First-principles data

rev-vdW-DF2 predicts that the band of the rock of CH3 bonded to Si (mixed with the antisymmetric Si-C stretch of CH3 bonded to Si; the 2nd highest in wavenumber of 3 such; 2 modes per cell) at the reacting site after the step Hf-O-H* + SiMe3(NMe2) → Hf-O-SiMe3* + HNMe2 (earlier: HfCl4 binds at O-H and loses Cl as HCl, then H2O replaces the grafted group's Cl with OH, releasing HCl (three times)) on α-cristobalite SiO2(101) surface with 4.9 single silanol groups per nm² (1.6 nm² cell) (remark: not checked against measurements; another conformer than in r2SCAN+rVV10; the product may have lower forms) has an IR intensity per cell with the field normal to the surface of 19 km/mol.
rev-vdW-DF2 predicts that the band of the rock of CH3 bonded to N (the highest in wavenumber of 3 such; 2 modes per cell) at the reacting site after the step Si-H* + HfCp(NMe2)3 → Si-Hf(C5H5)(NMe2)2* + HNMe2 on H/Si(100)-(2×1) at 1 ML coverage (one H on each dimerized Si) (1.2 nm² cell) (remark: not checked against measurements; the product may have lower forms) has an IR intensity per cell with the field normal to the surface of 4.4 km/mol.
rev-vdW-DF2 predicts that the band of the bend of OH bonded to two Hf (mixed with the antisymmetric Hf-O stretch of OH bonded to two Hf; symmetric Hf-O stretch of OH bonded to two Hf; the 4th highest in wavenumber of 5 such; one mode per cell) at the reacting site before the step O-H* + HfCl4 → O-HfCl3* + HCl on hydroxylated m-HfO2(001) (7.6 μ-OH per nm²) (1.1 nm² cell) (remark: not checked against measurements; less sure, as it couples to atoms that were held) has an IR intensity per cell with the field normal to the surface of 0.9 km/mol.
rev-vdW-DF2 gives the band of the antisymmetric N-H stretch of NH2 bonded to Hf (the lower in wavenumber of 2 such; one mode per cell) at the reacting site after the step N-HfCl2(NH2)* + NH3 → N-HfCl(NH2)2* + HCl (earlier: HfCl4 binds at N-H and loses Cl as HCl, then NH3 replaces the grafted group's Cl with NH2, releasing HCl) on β-Si3N4(0001) covered with NH2 (6.0 nm⁻²) and NH (6.0 nm⁻²) (1.5 nm² cell) (remark: not checked against measurements; the product may have lower forms) an IR intensity per cell with the field normal to the surface of 0.2 km/mol.
DFT (PBEsol) gives the band of the bend of OH bonded to Al and Hf (the lower in wavenumber of 2 such; one mode per cell) at the reacting site after the step O-H* + HfCl4 → O-HfCl3* + HCl on AlN(10-10), with one OH on each top Al and one H on each top N (0.9 nm² cell) (remark: not checked against measurements; the product may have lower forms; less sure, as it couples to atoms that were held; rough, from few k-points) an infrared intensity per cell, sum of the two in-plane polarizations of 75 km/mol.
r2SCAN+rVV10 predicts that the band of the bend of CH bonded to two C, Pt and Ru (mixed with the C-C stretch of CH bonded to two C, Pt and Ru; C-C stretch of CH2 bonded to C and Ru; the 4th highest in wavenumber of 8 such; one mode per cell) at the reacting site after the step Pt(MeCp)Me3 → C9H15Pt* + H* (Pt(MeCp)Me3 dissociates at a C-H bond of the ring's methyl) on clean Ru(0001) (1.0 nm² cell) (remark: not checked against measurements; the product may have lower forms) has an IR intensity per cell with the field normal to the surface of 0.1 km/mol.
rev-vdW-DF2 gives the band of the Ga-O stretch of OH bonded to Ga (mixed with the bend of OH bonded to two Zn; the lower in wavenumber of 2 such; 2 modes per cell) at the reacting site before the step O-H* + MoO2Cl2 → O-MoO2Cl* + HCl on amorphous InGaZnO4 with 6.9 OH/nm² (1.2 nm² cell) (remark: not checked against measurements; one small patch, and a learned potential made the glass) an IR intensity per cell with the field normal to the surface of 12 km/mol.
DFT (PBEsol) gives the band of the Mo-Cl stretch of Cl bonded to Mo (mixed with the skeletal bend at Mo bonded to three Cl and two O; the higher in wavenumber of 2 such; 2 modes per cell) at the reacting site after the step O-MoCl4* + H2O → O-MoCl3(OH)* + HCl (earlier: MoCl5 binds at O-H and loses Cl as HCl) on hydroxylated α-Al2O3(0001), with 15.3 bridging OH per nm² (1.4 nm² cell) (remark: not checked against measurements; the product may have lower forms; less sure, as it couples to atoms that were held) an IR intensity per cell with the field normal to the surface of 11 km/mol.
r2SCAN+rVV10 predicts that the band of the bend of CH bonded to two C and two Mo (mixed with the C-C stretch of CH bonded to two C and two Mo; C-C stretch of CH bonded to two C and Mo; the 5th highest in wavenumber of 7 such; one mode per cell) at the reacting site before the step C5H5* + H* → CpH (earlier: CpH dissociates at a bond to H) on clean Mo(110) (1.1 nm² cell) (remark: not checked against measurements) has an IR intensity per cell with the field normal to the surface of 3.8 km/mol.